| Crystal | System | Method | Remark | Activation energy (Ea) relative to the adsorbed reactant state [eV] |
|---|---|---|---|---|
| reaction MoHCp(CO)* → MoH(Cp)* + CO* on Mo(110) | - | r2SCAN+rVV10//rev-vdW-DF2 | the same calculation in rev-vdW-DF2 missed its lab check; only an estimate, as no saddle converged; further bonds break past the saddle | 0.96 |
| reaction Ru(PhEt)(chd)* → Ru(chd)* + PhEt* on Ru(0001) precovered with 5.0 H per nm² | 1.59 nm² cell, PhEt: ethylbenzene, chd: 1,3-cyclohexadiene | optB88-vdW//rev-vdW-DF2 | the same calculation in rev-vdW-DF2 missed its lab check on clean surfaces' barriers; the search may have missed a lower arrangement of the layer; the path may rise further; only an estimate, as no saddle converged | 0.97 |